First-principles data

rev-vdW-DF2 gives the reaction Rh(cyclo[CCH2CH2CHCHCH2CH2CH])(EtCp)* → Rh(EtCp)* + cyclo[CCH2CH2CHCHCH2CH2CH]* on Rh(100) (remark: this method missed its lab check; an adsorbate's ring lies on the surface, and has nearly left its metal; a much lower path may exist; DFT didn't follow the whole path; the saddle is mainly another motion than the bond's breaking) an activation barrier from the adsorbed reactant of 1.75 eV.